Simulation summary

According to TPSS, NiAs-type AlP (under 2 GPa pressure) has a density of states within about 0.2 eV of the Fermi level of 0.127 states/eV per atom. At the PET-OMAD-S (machine-learned potential) level, tetragonal NaAlSe₂ in I4̄2d shows a shear modulus (Hill average) of 11.09 GPa, a Young's modulus (Hill average) of 29.51 GPa, an elastic constant C11 of 65.18 GPa, an elastic constant C12 of 25.26 GPa, an elastic constant C13 of 25.47 GPa and an elastic constant C33 of 24.09 GPa. At the optB88-vdW level, orthorhombic NbPt₂ in Immm shows a density of states within about 0.2 eV of the Fermi level of 0.596 states/eV per atom and a mean Fermi velocity of 5.835 10⁵ m/s. According to LDA, cubic MgHfPtZn in F4̄3m ((001) in-plane biaxial strain of +1.5%, no out-of-plane cell relaxation) has a density of states within about 0.2 eV of the Fermi level of 0.444 states/eV per atom, a mean Fermi velocity of 4.260 10⁵ m/s, an energy relative to the unstrained cell of 7.446 meV/atom and a mean in-plane stress, positive in tension of 4.587 GPa. According to PBEsol, hexagonal LiBC in P6̄m2 has a density of 2.168 g/cm³, a mean distance to the nearest neighbour of 1.841 Å, a lattice constant a of 2.739 Å, a lattice constant c of 3.509 Å and a mean distance from the Li site to its 18 nearest neighbours of 2.487 Å. According to PBEsol, triclinic Ba₂Ga₂Al₂Se₃S₅ in P1 has a static dielectric constant of 9. At the r²SCAN level, full-Heusler ScCo₂Sn (under 10 GPa pressure) shows a lowest optical phonon at the zone centre (negative if imaginary) of 212.1 cm⁻¹. At the vdW-DF2 level, rhombohedral PtNi₃ in R3̄m shows a density of states within about 0.2 eV of the Fermi level of 1.695 states/eV per atom, a mean Fermi velocity of 2.472 10⁵ m/s, a spin polarisation near the Fermi level of -75.78 % and a largest spin moment on one atom of 0.706 μB. At the r²SCAN level, orthorhombic W₃Mn in Cmmm shows a lattice constant a of 3.167 Å, a lattice constant b of 4.404 Å, a lattice constant c of 8.690 Å, a density of 16.62 g/cm³ and a mean distance to the nearest neighbour of 2.649 Å. According to WC, tetragonal BeZnGeSiAs₄ in I4̄ has a calculated band gap of 0.6 eV. At the HSE06 level, tetragonal ordered Zr₀.₂₅Ti₀.₇₅N in I4/mmm shows a density of states within about 0.2 eV of the Fermi level of 0.335 states/eV per atom. According to TPSS, hexagonal Mo₂GaC in P6̄m2 has a formation energy of -0.1 eV per atom.